DFT (LDA) gives a neutral Al-on-Mg antisite in CaMgAl4 in F-43m (48-atom cell, from the pure elements) (remark: doubtful: it includes the strain energy of another functional's geometry) a formation energy E$_{f}$ of 0.62 eV.
PET-MAD-S 1.6 (machine-learned potential) predicts that a neutral Li interstitial in CuBi3O6 in P2/m (40-atom cell, from the pure elements) has a formation energy E$_{f}$ of -1.76 eV.
DFT-r2SCAN predicts that a neutral Bi vacancy in NaGeBiTe3 in P3m1 (24-atom cell, from the pure elements) has a formation energy E$_{f}$ of 2.43 eV.
DFT-PBEsol predicts that a neutral native P interstitial (P$_\text{i}$) in Al$_{5}$P$_{4}$Sb in No. 8 (30-site supercell, all Δμ = 0 relative to the elemental phases) (remark: doubtful: it relaxed to a cell whose proportions differ from the given one's by over 8%) has a formation energy E$_{f}$ of 2.22 eV.
DFT-PBEsol gives a neutral Li vacancy in LiGaMn2O6 in R3 (40-atom cell, from the pure elements) a formation energy E$_{f}$ of 4.55 eV.
WC predicts that the neutral Pt vacancy (V$_\text{Pt}$) (10-fold site) in BiInPt$_{5}$ in No. 123 (28-site supercell, all Δμ = 0 relative to the elemental phases) (remark: doubtful: it includes the strain energy of another functional's geometry) has a formation energy E$_{f}$ of 0.66 eV.
DFT-r2SCAN predicts that the neutral Mg vacancy (V$_\text{Mg}$) (site 1 of 2) in Hg$_{2}$MgTe$_{3}$ in No. 156 (48-site supercell, all Δμ = 0 relative to the elemental phases) has a formation energy E$_{f}$ of 3.62 eV.
DFT (LDA) gives the neutral O vacancy (V$_\text{O}$) (next to 3 Sc and 1 Zn) in ZnSc$_{4}$MgO$_{8}$ in No. 160 (28-site supercell, all Δμ = 0 relative to the elemental phases) (remark: doubtful: it includes the strain energy of another functional's geometry) a formation energy E$_{f}$ of 6.41 eV.
SevenNet-0 (machine-learned potential) predicts that the neutral Si vacancy (V$_\text{Si}$) in GaPtSi in No. 216 (48-site supercell, all Δμ = 0 relative to the elemental phases) has a formation energy E$_{f}$ of 0.53 eV.
DFT-HSE06 predicts that a neutral Ti antisite on the Zr site (Ti$_\text{Zr}$) in Fe$_{5}$Ti$_{4}$Zr in No. 123 (40-site supercell, all Δμ = 0 relative to the elemental phases) (remark: doubtful: it includes the strain energy of another functional's geometry) has a formation energy E$_{f}$ of -0.61 eV.
r2SCAN+SOC predicts that the neutral Ba vacancy (V$_\text{Ba}$) in AgAu$_{4}$Ba$_{2}$Si$_{3}$ in No. 115 (30-site supercell, all Δμ = 0 relative to the elemental phases) (remark: doubtful: it includes the strain energy of another functional's geometry) has a formation energy E$_{f}$ of 3.78 eV.
AM05 predicts that the neutral Si vacancy (V$_\text{Si}$) (site 3 of 4) in Sn$_{3}$Si$_{4}$C$_{3}$ in No. 1 (30-site supercell, all Δμ = 0 relative to the elemental phases) (remark: doubtful: it includes the strain energy of another functional's geometry) has a formation energy E$_{f}$ of 0.04 eV.